monoclinic HfTeS [P2/m], temperature: 600, doping: 20
functional: r²SCAN
complexity factor with 10²⁰ electrons per cm³ at 600 K: 3.4
complexity factor with 10²⁰ holes per cm³ at 600 K: 1.0
two-signed Seebeck coefficient at 600 K: 47 μV/K